First-principles data

crystal & symmetry & case & theory & remark & result \\
\hline
PtIrW2 & P4/mmm & (110) facet, t_film = 3.9 Å & DFT (r2SCAN) & - & vacuum work function 4.64 eV \\
MoTiW2Te8 & P1 & - & DFT (LDA) & - & density of states within about 0.4 eV of the Fermi energy 0.475 states/eV per atom \\
Hg2Zn5S6Se & P1 & neutral Hg vacancy (next to 2 S and 2 Se), 28-atom cell, from the pure elements & DFT (LDA) & doubtful: it includes the strain energy of another functional's geometry & E_form 2.49 eV \\
FeGdSi & P4/nmm & - & PBEsol+DMFT & - & largest screened d-shell local moment in the paramagnetic phase 0.298 μ_B; instantaneous d-shell moment (maximum over sites) 1.705 μ_B; m*/m_band 1.261 \\
MoTa & C2/m & (100) facet, t_film = 15.9 Å & hybrid DFT (HSE06) & - & theoretical VBM–CBM gap 0.00 eV \\
CdZn3Te4 & P-4m2 & neutral Zn vacancy (site 1 of 2), 32-atom cell & DFT (r2SCAN) & - & theoretical widest gap in the density of states around E_F 1.549 eV; theoretical HOMO-LUMO energy gap ΔE_HL 0.000 eV \\
CuPt3Ba2Ge4 & P-4m2 & neutral antisite Pt on the Ge sublattice (Pt_Ge) (site 2 of 3), relative to the pure elements, supercell of 30 atoms & r2SCAN+SOC & doubtful: it includes the strain energy of another functional's geometry & E_form 0.83 eV \\
NbScSi & P4/nmm & neutral vacancy on the Nb sublattice (V_Nb), relative to the pure elements, supercell of 24 atoms & DFT (r2SCAN) & - & E_form 2.26 eV \\
Al4Hf2ZrC6 & R-3m & neutral Zr-on-Hf antisite, 52-atom cell, from the pure elements & hybrid DFT (HSE06) & doubtful: it includes the strain energy of another functional's geometry & E_form 0.07 eV \\
Nb3MnSe6 & P6322 & Sb substituting for Nb (site 2 of 2), 1 in 12 & hybrid DFT (HSE06) & doubtful: the average over energy may be far from the value at the Fermi level itself, and can even change the other way & spin polarisation near the Fermi level 36.98 % \\
CaSO4 (anhydrous calcium sulfate) & P6_422 & Ta atom occupying a S lattice site (Ta_S), 1 in every 6 substituted & DD-r2SCANH & - & theoretical widest gap in the density of states around E_F 6.288 eV; total spin magnetic moment of the cell 1 μ_B; largest atomic spin magnetic moment 0.277 μ_B \\
AgCuHgSiS4 & I-4 & (100) surface, 11.0 Å film & DFT (PBEsol) & - & surface energy 0.65 J m-2 \\
TaNbMo2 & Cmm2 & (010) surface, 6.9 Å film & BEEF-vdW & - & theoretical VBM–CBM gap 0.00 eV \\
Sn3Ge2S2Se8 & P-3m1 & - & TASK & - & density of states within about 0.4 eV of the Fermi energy 0.123 states/eV per atom \\
BiPd2Te3 & P-3m1 & As atom occupying a Bi lattice site (As_Bi), 1 in every 6 substituted & SOGGA & - & density of states within about 0.4 eV of the Fermi energy 0.458 states/eV per atom \\
NbAlC2 & R-3m & - & hybrid DFT (HSE06) & doubtful: it includes the strain energy of another functional's geometry & E_f -0.12 eV/atom \\
Sr2Rh4BiSb3 & C222 & As substituting for Sb (5-fold site), 1 in 9 & DFT (PBEsol) & - & ΔE_sub -0.08 eV \\
MoBa3O6 & P2_1/c & - & optPBE-vdW & - & theoretical widest gap in the density of states around E_F 2.317 eV; theoretical HOMO-LUMO energy gap ΔE_HL 2.317 eV \\
Ga2AlNP2 & I-4m2 & (100) surface, 3.6 Å film & hybrid DFT (HSE06) & - & avg. NN distance r_NN 2.082 Å; film thickness t from the outermost nuclear positions 3.721 Å; minimum atomic pair distance r_min 1.844 Å \\
Hg2Cd2BeS5 & P1 & - & SevenNet-0 (machine-learned potential) & - & V/N 23.5 Å^3/atom \\
Zn3Zr4Hf & P4/mmm & Nb atom occupying a Zr lattice site (Nb_Zr) (next to 4 Hf, 4 Zn and 4 Zr), 1 in every 16 substituted & r2SCAN+SOC & doubtful: it includes the strain energy of another functional's geometry & ΔE_sub 0.56 eV \\
W2VNb & F-43m & neutral antisite Nb on the W sublattice (Nb_W) (next to 4 V and 4 W), relative to the pure elements, supercell of 32 atoms & BLYP & doubtful: it includes the strain energy of another functional's geometry & E_form 0.42 eV \\
Ti2Si2MoC5 & R3m & - & r2SCAN+SOC & - & density of states within about 0.4 eV of the Fermi energy 0.322 states/eV per atom \\
FeRhCaP2 & F222 & - & DFT (PBEsol) & - & lattice constant a 5.512 Å; length of lattice vector b 5.513 Å; unit-cell edge length c 9.687 Å; crystal density 5.884 g/cc; avg. NN distance r_NN 2.437 Å; average distance between P and its 5 nearest neighbours 2.320 Å \\